formula; space group; case; method; remark; result; experimental value
SnSiO4; Pmmm, No. 47; -; GGA-PBEsol; -; volume 10.1 A^3/atom; -
WMoO6; Pmn21, No. 31; two-dimensional (2D) nanosheet, 2 layers; GGA-PBE; -; theoretical minimum direct energy gap 2.200 eV; -
palladium silicide; P-62m, No. 189; (10-10) slab, 22.2 Å film; GGA-PBEsol; doubtful: it includes the strain energy of another functional's geometry; specific surface energy 1.86 J/m^2; -
Bi2Te3; R-3m; sheet, 2 layers; PBE+D3; -; ionization energy 5.06 eV; Bi2Te3 (R-3m): ionisation energy 5.3 eV (photoemission threshold)
Ga3AlIn2Sb6; Cm, No. 8; -; GGA-PBEsol; doubtful: the cells may differ in a second way, such as a distortion that only some of them made, so their differences needn't come from the stated change; volume 24.2 A^3/atom; -
TlAlPAs; P3m1, No. 156; (11-20) slab, 4.1 Å film; GGA-PBEsol; -; specific surface energy 0.49 J/m^2; -
Ga3AlAs4; P-4m2, No. 115; silicon replacing gallium (site 1 of 2), under +1% of biaxial strain in the (001) plane, 1 in 12; PET-OMat-S (machine-learned potential); -; energy of substitution 0.93 eV; -
TiCrSb2; P-3m1, No. 164; -; GGA-PBEsol; -; wavenumber of the lowest-lying optical phonon at the Brillouin zone centre (negative if imaginary) 146.4 cm^-1; -
anatase-type zirconium dioxide; -; (110) slab, 4.2 Å film; HSE06@PBE; -; electron affinity (EA) 1.79 eV; ZrO2 (phase not stated): electron affinity 2.4 eV
antifluorite diiridium phosphide; -; (111) slab, 9.7 Å film; r²SCAN; doubtful: it includes the strain energy of another functional's geometry; specific surface energy 2.03 J/m^2; -
SiGe2N4; P21/m, No. 11; (010) slab, 4.5 Å film; PBE0@PBE; -; electron affinity (EA) 4.81 eV; -
Al5In3Ga4Te2Se10; -; two-dimensional (2D) nanosheet; GGA-PBE; doubtful; electron affinity (EA) 3.91 eV; -